Simulation summary

SnBa2Sb3 (space group Pm), (111) face; r²SCAN+rVV10; surface energy: 0.4 J/m2
NbSe4 (space group P4/mcc), (210) surface; DFT-r2SCAN; surface energy: 0.1 J/m2
AsTeSe4 (space group C2/m), (110) face; r²SCAN+D3; surface energy: 0.2 J/m2
Ta2Ba3O8 (space group R-3m), (01-15) face; DFT-r2SCAN; surface energy: 0.6 J/m2
A15 PdV3, (211) face; DFT-r2SCAN; surface energy: 2.5 J/m2
La2SrSe4 (space group I-42d), (211) face; r²SCAN+rVV10; surface energy: 0.8 J/m2
Sn7Be8TaAs16 (space group I-4), (112) face; DFT-r2SCAN; surface energy: 0.8 J/m2
Pd15P2 (space group R-3), (20-25) face; DFT-r2SCAN; surface energy: 1.4 J/m2
Bi2La4Te (space group I-42d), (211) face; DFT-r2SCAN; surface energy: 0.8 J/m2
PrGeSi (space group Imma), (112) face; DFT-r2SCAN; surface energy: 0.7 J/m2
Zr4Ni2N (space group Fd-3m), (100) surface, no spin; DFT-r2SCAN; surface energy: 2.2 J/m2
BaSr2PbF8 (space group R-3m), (10-17) surface; DFT-r2SCAN; surface energy: 0.4 J/m2